Simulation summary

| Formula | Case | Functional | Remark | E_seg at the most stable segregation site, relative to an interstitial site in bulk Si (negative if bound) [eV] |
|---|---|---|---|---|
| interstitial H at the Σ3 (111)[1-10] symmetric tilt grain boundary in diamond-cubic Si | charge +1e, solute coverage 1/1.16 nm⁻² | DFT-PBEsol | not checked against measurements; no finite-size charge correction | -0.08 |